r2SCAN+rVV10 gives Tl2ReCl6 (Fm-3m) a total magnetic moment per atom of 0.0 μB per atom. r2SCAN meta-GGA gives the La-Mg-In compound LaMg<sub>5</sub>In<sub>7</sub> (Imm2, #44) a C<sub>44</sub> of 22.6 GPa, a C<sub>55</sub> of 19.9 GPa and a C<sub>66</sub> of 16.7 GPa. r2SCAN meta-GGA gives the Ba-Cu-In-Sn compound BaCuIn<sub>2</sub>Sn (I4mm, #107) a V<sub>zz</sub>(Ba) of 5.30 ×10²¹ V/m², an electric field gradient asymmetry η at the barium nucleus of 0.00, a size of the Ba NMR quadrupolar coupling C<sub>Q</sub> of 30.3 MHz, a Ba NQR frequency ν<sub>NQR</sub> (highest line) of 15.1 MHz, a V<sub>zz</sub>(Cu) of -1.08 ×10²¹ V/m² and an electric field gradient asymmetry η at the copper nucleus of 0.00. r2SCAN shifted to the HSE06 gap gives TlRh(SO<sub>4</sub>)<sub>2</sub> (C2/m, #12) a static refractive index n(0) of 1.84, an optical permittivity ε<sub>opt</sub> of 3.40, an index of refraction at 589 nm of 1.89, an optical birefringence (λ → ∞) of 0.037, a birefringence at 589 nm of 0.043 and an Abbe number of 28. r2SCAN meta-GGA predicts that the W-Fe-Al compound WFe<sub>4</sub>Al<sub>5</sub> (P4/mmm, #123) has a 5d orbital population per W atom (occupied states) of 5.2, a DOS-weighted average of E − E<sub>F</sub> over occupied W 5d states of -3.37 eV, a 3d orbital population per Fe atom (occupied states) of 6.8, a DOS-weighted average of E − E<sub>F</sub> over occupied Fe 3d states of -2.88 eV, a 3p orbital population per Al atom (occupied states) of 2.4 and a DOS-weighted average of E − E<sub>F</sub> over occupied Al 3p states of -4.44 eV. HSE06 hybrid DFT gives C30H34Co2N4O8 (P-1) a calculated band-gap energy of 3.7 eV. r2SCAN meta-GGA predicts that the Pd-In-Bi compound Pd<sub>14</sub>InBi (P4/mmm, #123) has a nearest-neighbour spacing d(Pd–Pd) of 2.76 Å, a first-neighbor distance r(Pd–In) of 2.81 Å and a first-neighbor distance r(Pd–Bi) of 2.83 Å. r2SCAN meta-GGA gives fcc actinium an absorptive part of the interband relative permittivity at 3 eV of 13 and an absorptive part of the interband relative permittivity at 5 eV of 1.8. r2SCAN meta-GGA gives Hf3N4 (Pnma) an atomization energy per atom with SOC of 7.19 eV per atom. r2SCAN meta-GGA predicts that 119Sn Mössbauer spectroscopy of Ba-Ag-Ga-Sn compound Ba<sub>2</sub>Ag<sub>4</sub>GaSn<sub>3</sub> (P-4m2, #115) has an average isomer shift relative to CaSnO<sub>3</sub> or SnO<sub>2</sub> of 2.04 mm/s. r2SCAN meta-GGA predicts that zirconium platinum carbide (Zr<sub>6</sub>PtC<sub>4</sub>) (Cmcm, #63) has a volume-specific absorption cross-section σ<sub>abs</sub>/V of a small sphere in H₂O (400–700 nm) of 16 μm²/μm³ and a volume-specific absorption cross-section σ<sub>abs</sub>/V of a small sphere in H₂O (700–1350 nm) of 6.4 μm²/μm³. r2SCAN meta-GGA predicts that K6TcF12 (P-1) has a calculated smallest valence-to-conduction band separation at the same k-point of 0.34 eV. HSE06 hybrid DFT predicts that potassium platinum oxide (KPtO<sub>2</sub>) (Cmcm, #63) has a largest sphere-integrated Pt moment magnitude of 0.33 Bohr magnetons and a largest sphere-integrated O moment magnitude of 0.23 Bohr magnetons. r2SCAN meta-GGA gives bismuth copper palladium sulfide (BiCuPdS<sub>3</sub>) (P2<sub>1</sub>2<sub>1</sub>2<sub>1</sub>, #19) a first-neighbor distance r(Cu–S) of 2.27 Å, a first-neighbor distance r(Pd–S) of 2.34 Å and a first-neighbor distance r(Bi–S) of 2.64 Å. r2SCAN+rVV10 predicts that C20H30F6FeP (C2/m) has a first-neighbor distance r(C–H) of 1.09 Å, a nearest-neighbour spacing d(C–C) of 1.43 Å, a first-neighbor distance r(P–F) of 1.61 Å and a first-neighbor distance r(Fe–C) of 2.04 Å. r2SCAN meta-GGA predicts that palladium copper selenide (Pd<sub>8</sub>Cu<sub>2</sub>Se) (Immm, #71) has an absorptive part of the interband relative permittivity at 3 eV of 11 and an absorptive part of the interband relative permittivity at 5 eV of 5.3.